- ScZnAlO4 in R3m, -3.6% biaxial strain in the (0001) plane, other dimensions held: PW91 conduction-band effective mass 0.45 m_e
- Zn5S2Se3 in I-4m2, +1.5% biaxial strain in the (100) plane: DFT-PBE conduction-band effective mass 0.11 m_e
- PbHgS2 in R-3m: rSCAN conduction-band effective mass 0.19 m_e
- Hf2ZrGe2O10 in R3m: DFT-r2SCAN (remark: doubtful) conduction-band effective mass 1.45 m_e
- BaO₆PbSn₂ in Amm2: optB88-vdW (remark: doubtful: the gap is so narrow that the bands may be inverted) conduction-band effective mass 0.19 m_e
- YAlO3 in R32: DFT-PBEsol conduction-band effective mass 0.48 m_e
- AlGa₂N₄Y in Pm: DFT-PBE conduction-band effective mass 0.21 m_e
- KSbSe2 in P2/c, +3% uniaxial strain along [001]: DFT-PBE conduction-band effective mass 0.39 m_e
- SeSn, nanosheet: DFT-PBEsol (remark: doubtful) conduction-band effective mass 0.12 m_e
- ordered WS₁.₂₅Se₀.₇₅ in P3m1, -1.5% biaxial strain in the (0001) plane: DFT (LDA) conduction-band effective mass 0.45 m_e
- Al₂HfO₆Sr in R32, on the lattice of BaAl2HfO6: DFT-PBEsol conduction-band effective mass 0.58 m_e
- Bi₂GeSnTe₅ in R3m: LDA (VWN) (remark: doubtful: the gap is so narrow that the bands may be inverted) conduction-band effective mass 0.18 m_e
- β-Ge₃N₄, +2.4% uniaxial strain along [0001], other dimensions held: DFT-PBE conduction-band effective mass 0.22 m_e
- NiO₆Pb₂W in Fm3̄m, -1% uniaxial strain along [001]: DFT-PBEsol (remark: doubtful) conduction-band effective mass 0.70 m_e
- As₂O₇Zn₂ in C2/m, +1.2% biaxial strain in the (010) plane: DFT-PBE conduction-band effective mass 0.27 m_e
- MgCd2ZnO4 in Pm, +1.6% biaxial strain in the (100) plane: DFT-PBEsol conduction-band effective mass 0.14 m_e